1. Sr$_{2}$FeTaO$_{6}$ [P2$_{1}$/c, No. 14], (010) surface plane, 8.4 Å thick film: HSE06 (remark: not the ground state) mean distance to the nearest neighbour 2.021 Å, distance between the film's outermost nuclei 7.623 Å, shortest distance between two atoms 1.774 Å
2. MgMn$_{2}$O$_{8}$ [P$\bar{3}$m1, No. 164], 2D slab, thickness of 2 layers: r²SCAN+D3(BJ) mean distance to the nearest neighbour 1.628 Å, height between the outermost atoms 12.32 Å, mean spacing of the layers 5.770 Å
3. SrGaTaO$_{5}$ [C2/c, No. 15], (110) surface plane, 10.4 Å thick film: HSE06 calculated band gap 5.27 eV
4. bismuth diselenide [P$\bar{1}$, No. 2]: rVV10 calculated widest gap near the Fermi level 0.290 eV, calculated gap between filled and empty levels 0.290 eV